Simulation summary

Within r²SCAN, a missing O atom paired with Ta substituting for Zr (v_O–Ta_Zr) in baddeleyite (ZrO₂) (charge +1, on the O site with 4 Zr at 2.15 to 2.27 Å, atom: Zr with 6 O at 2.05 to 2.25 Å, 2.2 Å from the defect) (remark: the vacancy's electrons may be shared out unevenly) is found to have a ground-state partial charge on zirconium from Bader analysis of 2.28 e and a Bader charge difference Δq of Zr (defective minus pristine crystal) of -0.38 e.
interstitial Zr in amorphous W₃₆Si₁₄N₅₀ (relaxed from the largest voids, mean over sites) was studied in r²SCAN (remark: a learned potential made the glass), where its QB(Zr) at the TS of the lowest-Ea hop equals 2.12 e, its Bader atomic volume of Zr at the saddle point of the lowest-barrier jump equals 13.1 Å³, its μ(Zr) at the saddle point, lowest-barrier hop equals 0 μB and its distance from Zr to its nearest atom at the easiest hop's saddle equals 2.08 Å.
Zr on Al's site in RhAl in Pm-3m was studied in r²SCAN, where its net Bader charge of zirconium equals 1.68 e, its Zr magnetic moment equals 0 μB, its relaxation volume equals 10.0 Å³, its shortest zirconium-rhodium distance equals 2.65 Å and its shortest zirconium-aluminum distance equals 3.02 Å.
Zr-for-Cu substitution in amorphous Cu₅₀Ta₅₀ (mean over sites) was studied in r²SCAN (remark: a learned potential made the glass), where its QB(Zr) equals 1.09 e, its QTAIM atomic volume of Zr equals 14.5 Å³, its atomic magnetic moment of Zr equals 0 μB and its dNN of Zr equals 2.55 Å.
A Zr atom (in C4H12N2Zr; bonded to 2 N, and to 4 O of the surface) of the adsorbed product of the step O-H* + O-Zr(NMe2)3* → (O)2Zr(NMe2)2* + HNMe2 (earlier: Zr(NMe2)4 binds at O-H and loses NMe2 as HNMe2) on hydroxylated monoclinic HfO2(-111), with 2.3 terminal OH and 2.3 bridging OH per nm² (coverage 0.76 per nm²) was studied in r2SCAN on r2SCAN+rVV10 geometries (remark: the product may have lower forms), where its initial-state Bader charge of Zr (no core hole) equals 2.46 e, its Bader charge on core-ionised Zr, counting the hole's positive charge equals 2.44 e and its Bader electrons gained by the adsorbate upon core-hole creation (overestimates the charge transfer) equals 0.53.
interstitial Zr in amorphous HfO₂ (charge +4, mean over cells) was studied in r²SCAN (remark: a learned potential made the glass; a saddle is unconfirmed), where its Q_Bader(Zr) at the saddle point of the migration path equals 2.60 e, its N↑ − N↓ at the saddle point of migration equals 0.0 μB, its d_min(Zr–X), X = any atom, migration saddle point equals 1.94 Å and its strain energy of the amorphous host at the migration saddle point equals 11.42 eV.
A Zr atom (bonded to 6 O at 2.08 to 2.40 Å and 1 N at 2.10 Å; bonded to the added N; 2.7 Å into the orthorhombic Hf0.5Zr0.5O2 from the electrode's outer plane that the polarization points away from) at N on O's site (1.3 Å outside the electrode's outer plane that the polarization points away from) in a stack of TiN(111)/orthorhombic Hf₀.₅Zr₀.₅O₂/TiN(111) stack with 5.6 additional O atoms per nm² was studied in r²SCAN (remark: one small model of the interface; the oxide has a head-to-head domain wall), where its ground-state atoms-in-molecules (AIM) charge on Zr equals 2.58 e and its screening charge (electrons gained) on the core-hole atom in bands within roughly 1 eV of EF equals 0.91.
Within r2SCAN+rVV10, one Zr atom on unsupported monolayer h-BN with a hole formed by removing one N and its three neighbours, its 6 rim atoms each bonded to one H (where it lands) is found to have a QB(Zr) of 0.39 e, a Hirshfeld moment on Zr of 3.08 μB, a total magnetization of 4 μB, a r_min(Zr–N) of 2.50 Å and a r_min(Zr–B) of 2.57 Å.